First-principles data

RPBE//rev-vdW-DF2 gives HfBr adsorbed on Si-terminated HfSi(210) (axes b < c < a) (remark: the same calculation in rev-vdW-DF2 missed its lab check) a formation energy with Hf(s), HBr(g) and H2(g) as reference states of -0.94 eV.

HISS gives O interstitial in amorphous In-Ga-O (In:Ga = 2:1) (site hosting a peroxide anion at net defect charge 0, cation–O distances 1.86 Å (Ga) and 2.17 Å (In) for one atom, 2.22 and 2.52 Å (both In) for the other) (remark: a learned potential made the glass; not checked against measurements, and a related check on crystals missed; one site in one model; includes a lasting rearrangement of the glass) a (0/2−) charge transition level below the CBM of 1.51 eV and a (0/2−) charge transition level above the VBM of 1.79 eV.